Computed values

triclinic RaZr6O13 (P-1, No. 2) / r²SCANh / net magnetization: 0.00 μ_B/atom
trigonal Bi4GeS4 (P-3m1, No. 164) / r²SCAN+D4 / flat-surface absorptance averaged over the solar spectrum: 56 % / plasmonic FOM (−Re ε/Im ε) at 633 nm: 0.00 / spectral reflectance at 633 nm: 43 % / difference in reflectivity between polarization directions at a wavelength of 633 nm: 9 points